First-principles data

Formula  Space group  Theory  Energy separation between the two highest valence bands [eV]
C9H13Cl2NO2  P21, No. 4  r2SCAN+rVV10  0.00
BaAg2SeS  I4cm, No. 108  r2SCAN+rVV10  0.00
KTlWS4  P21/m, No. 11  r2SCAN+rVV10  0.02
Ca4SeS3  P2/c  r2SCAN  0.00
Ac2NSeBr  C2/m, No. 12  r2SCAN+rVV10  0.40
CsCaPmBr6  P-31c, No. 163  r2SCAN+rVV10  0.00
Na3Dy3HfS8  R-3m, No. 166  r2SCAN  0.00
LuBiO4  P2/c, No. 13  r2SCAN  0.01
Rb2NaRhBr6  P-3m1, No. 164  r2SCAN+rVV10  0.00
Rb2Pb2Si2O7  P-3m1, No. 164  r2SCAN  0.00
CdF2·2H2O  C2/m  r2SCAN+rVV10  0.44
CeSnAsN  R-3m, No. 166  r2SCAN+rVV10  0.68
Sr3SeO6  R-3, No. 148  r2SCAN  0.08
CsSc(SeO3)2  Pnma  r2SCAN  0.00
ErCuS2  Pnma, No. 62  r2SCAN  0.02
Cs2BaCd2S4  C2/m, No. 12  r2SCAN+rVV10  0.00